First-principles data

[DFT-r2SCAN] ReAg2Cl6 (R-3), sheet, 2 layers: CBM depth below vacuum = 5.2 eV
[DFT-r2SCAN] NaGaTe2 (I4/mcm), (101) surface, 7.8 Å film: CBM depth below vacuum = 3.8 eV
[DFT (LDA)] SnSiO₄ (#113), (100) face, 6.7 Å film: CBM depth below vacuum = 6.1 eV
[HSE06@PBE] In2SeS (R3m), sheet, 2 layers (remark: doubtful): CBM depth below vacuum = 4.7 eV